Calculated properties

Calculations on Pb₂CdSeTe₂ [I4mm] with r²SCAN yield a formation energy from the elements of -0.50 eV per atom.
With PBEsol, we obtain for MgZn2S3 [Imm2] a formation energy from the elements of -1.00 eV per atom.